DFT results

Crystal; Case; Method; Remark; per-cell infrared absorption intensity for light polarized normal to the surface [km/mol]
Si(100)-(2×1), with one OH and one H on each dimer, and every OH on the same side of the row; "band of the C-H stretch of CH2 bonded to C and N (the higher in wavenumber of 2 such; one mode per cell) at the reacting site after the step O-H* + Hf(NEtMe)4 → O-Hf(NEtMe)3* + HNEtMe, 1.2 nm² cell"; PBEsol; "not checked against measurements; the product may have lower forms"; 0.1
α-cristobalite SiO2(101) slab bearing 4.9 single silanols (≡Si-OH) per square nanometer of surface; "band of the bend of CH bonded to two C (mixed with the C-C stretch of CH bonded to two C; the highest in wavenumber of 7 such; one mode per cell) at the reacting site after the step O-H* + SiPh(OMe)3 → O-SiPh(OMe)2* + MeOH, 1.6 nm² cell"; r²SCAN+rVV10; "not checked against measurements; the product may have lower forms"; 7.0